1. hexagonal ordered W0.5Mo0.5Se2 [P-6m2], neutral hydrogen in an interstitial position, calculated in a cell of 24 atoms: DFT (LDA) (remark: doubtful) total spin magnetic moment of the cell 0.000 μB, highest spin magnetic moment among all atomic sites 0.000 μB
2. orthorhombic ordered Sn0.25Si0.75O2 [Cmmm], nitrogen substitutional on oxygen (next to 2 Si and 1 Sn), x_N = 6.25%: PBE+D3 total spin magnetic moment of the cell 1 μB, highest spin magnetic moment among all atomic sites 0.841 μB